Simulation summary

| Formula | Space group | System | Theory | Remark | Calculated electronic band gap [eV] |
|---|---|---|---|---|---|
| orthorhombic Mo2Co2Al | Immm | lattice fixed to that of Ti2Co2Al | r²SCAN | - | 0.00 |
| rhombohedral MgCdSTe | R3m | - | N12-SX | - | 1.28 |
| PdAg2Se | Cmcm | - | HSE06 | - | 0.00 |
| monoclinic Pb6S5Se | C2/m | uniaxial strain ∥ [100]: +1.6%, transverse dimensions constant | M06-SX | - | 0.89 |
| orthorhombic MnZn3Te2Se2 | Cmm2 | - | HSE06 | not the ground state | 1.78 |
| monoclinic GeSi7C2 | Cm | lattice fixed to that of SnSi7C2 | PBEsol | - | 0.00 |
| rhombohedral Y3C | R-3m | - | vdW-DF | - | 0.00 |
| tetragonal Au5Zn3 | P4/mmm | P = 10 GPa | HSE06 | - | 0.00 |